First-principles data

Within HSE06 + SOC, Ga for Ge in plane 1 (site 3, with 1 Ti, 2 Ge and 1 Si as neighbours) at a contact of amorphous Ti0.33(Si,Ge)0.67 on Si0.5Ge0.5, sample 2 is found to have a segregation energy from the bulk of -0.4 eV and a shift of the electron barrier of 0.160 eV.

Within HSE06 + SOC, a substitutional P dopant on the Si site with 3 Ti and 3 Si neighbours (site 1) in an amorphous Ti₀.₅₀(Si,Ge)0.50 contact layer on Si₀.₅Ge₀.₅ (sample 14) is found to have a segregation energy from the bulk of -1.07 eV and a shift of the electron barrier of -0.091 eV.

Within HSE06 + SOC, B substituting for Si on the film side of the interface between Si and amorphous Ti₀.₅₀Si₀.₅₀ (sample 7, site 11, coordinated by 7 Ti and 2 Si) is found to have a segregation energy from the bulk of -0.6 eV and a shift of the electron barrier of 0.000 eV.

Within HSE06 + SOC, As substituting for Si on the film side of the interface between Si and amorphous Ti₀.₅₀Si₀.₅₀ (sample 4, site 1, coordinated by 1 Ti and 3 Si) is found to have a segregation energy from the bulk of -0.88 eV and a shift of the electron barrier of -0.036 eV.

sample 26 of silicon contacted by amorphous Ti₀.₅₀Si₀.₅₀ with the Si atom at site 2 of plane 2 (adjacent to 1 Ti and 4 Si) replaced by P was studied in r2SCAN (VASP, unrelaxed), where its segregation energy from the bulk equals -0.24 eV and its shift of the electron barrier equals -0.137 eV.

Within HSE06 (VASP, unrelaxed), the B-doped a-Ti₀.₅₀(Si,Ge)0.50/Si₀.₅Ge₀.₅ contact (sample 1, dopant on Ge site 3 in plane 3, with 2 Ge and 2 Si neighbors) is found to have a segregation energy from the bulk of -0.52 eV and a shift of the electron barrier of 0.745 eV.

wide model 3 of the a-Ti₀.₅₀Si₀.₅₀/Si interface with Al_Si in plane 5 (site 3, 4 Si in the first shell) was studied in HSE06 + SOC, where its segregation energy from the bulk equals -0.93 eV and its shift of the electron barrier equals 0.440 eV.

the Al_Ge substitutional defect with 3 Ti, 2 Ge and 1 Si nearest neighbors at site 2 in plane 1 of Si₀.₅Ge₀.₅/a-Ti₀.₅₀(Si,Ge)0.50 interface sample 10 was studied in r2SCAN (VASP, relaxed, k points: 4), where its segregation energy from the bulk equals -0.24 eV, its shift of the electron barrier equals 0.076 eV and its volume added by the dopant equals -5.86 Å³.